Simulation summary

Q: What does r2SCAN with HSE06 band edges give for Si vacancy in Al4SiO8 (C2/m) (remark: further charges may be stable)?
A: The spectral width of the emission at T = 300 K (e⁻ capture, initial q = -3) is 0.81 eV.

Q: What does r2SCAN meta-GGA give for a neutral vacancy on the oxygen sublattice in Ba2Ru7O18 (P-1) (site 2i at 0.32 0.51 0.49, O-rich)?
A: The formation energy of the unrelaxed defect is 3.43 eV and the change in total magnetic moment is 0.0 μB.

Q: What does r2SCAN with HSE06 band edges give for Cl on O's site in YInO3 (P63cm) (site 6c at 0.36 0 0.44)?
A: The (+/0) level relative to the valence band maximum is 3.53 eV and the (+/0) level's depth below the conduction band minimum is 0.03 eV.

Q: What does r2SCAN meta-GGA give for the (010) surface of Sr2HoRuO6 (P2_1/c) (O termination above O and Sr) (remark: 4f moments left out)?
A: The μ_loc (topmost Ru atoms) is 1.36 μB.

Task: estimate the r2SCAN+rVV10 result for Au2(SeO3)2(SeO4) (Cmc2_1).
Answer: formation energy per atom -0.53 eV atom⁻¹

Task: estimate the DD-RSH-CAM result for magnesium substituting for yttrium in C-type Y2O3 (site 24d at 0.28 0 0.25) (remark: further charges may be stable).
Answer: (2+/+) level relative to the valence band maximum 1.88 eV, (2+/+) level's depth below the conduction band minimum 5.18 eV, (+/0) level relative to the valence band maximum 2.20 eV, (+/0) level's depth below the conduction band minimum 4.85 eV, (0/-) level relative to the valence band maximum 2.32 eV and (0/-) level's depth below the conduction band minimum 4.74 eV

Task: estimate the HSE06 hybrid DFT result for tin substituting for gallium neighboring silicon substituting for gallium in β-Ga2O3.
Answer: binding energy (Si(Ga)⁺ + Sn(Ga)⁺ ⇌ (Si(Ga)-Sn(Ga))²⁺, > 0 is attractive) -0.30 eV

Task: estimate the r2SCAN meta-GGA result for the (110) surface of Mg2FeIr5B2 (P4/mbm) (a half-occupied layer of Fe termination above MgIr2).
Answer: isotropic surface stress f (tensile positive) 2.4 N/m

Task: estimate the r2SCAN+rVV10 result for the (21-34) surface of ordered BaTe0.5Se0.5 (R-3m) (Ba2TeSe termination above Ba2TeSe, from the bulk band edges).
Answer: CBM depth below vacuum 2.52 eV

Q: What does r2SCAN meta-GGA give for aluminum substituting for zirconium neighboring aluminum substituting for zirconium in ordered Hf0.5Zr0.5O2 (Pc) (an ordered alloy) (remark: the host may rearrange around Al_Zr–Al_Zr(0))?
A: The (0/2-) level relative to the valence band maximum is 0.77 eV.

Task: estimate the r2SCAN with HSE06 band edges result for a vacancy on the sulfur sublattice in BaRh2Ge4S6 (Pbca) (site 8c at 0.0 0.55 0.0, in the growth that favours it most).
Answer: defect formation energy at the valence band maximum (q = +2) 0.01 eV, defect formation energy at the valence band maximum (q = +1) 0.61 eV, defect formation energy at the valence band maximum (q = 0) 1.31 eV, defect formation energy at the valence band maximum (q = -1) 3.23 eV and defect formation energy at the valence band maximum (q = -2) 4.40 eV

Task: estimate the r2SCAN+rVV10 with HSE06 band edges result for Pt2SnS6 (C2/m).
Answer: p-type Fermi-level pinning energy relative to the valence band maximum -0.21 eV and E_C − E_F at the n-type dopability limit -0.65 eV